According to DFT (r2SCAN), Cs3Na3Lu2F12 (Ia-3d) has a heat of formation of -3.52 eV per atom.
At the DFT (r2SCAN) level, La2OsAl3 (R-3m) shows a heat of formation of -0.43 eV per atom.
At the DFT (r2SCAN) level, ZrCuSb (P63/mmc) shows a heat of formation of -0.43 eV per atom.
At the DFT (r2SCAN) level, IrOsO4 (Cmmm) shows a heat of formation of -1.03 eV per atom.
According to DFT (PBE), Sn2TeS (Pmc21) has a heat of formation of -0.33 eV per atom.
According to r2SCAN+rVV10, In7N5 (P3m1) has a heat of formation of -0.08 eV per atom.
At the r2SCAN+rVV10 level, Na2POS2 (C2/m) shows a heat of formation of -1.39 eV per atom.
According to DFT (r2SCAN), Li3Ni2Si2 (R-3m) has a heat of formation of -0.43 eV per atom.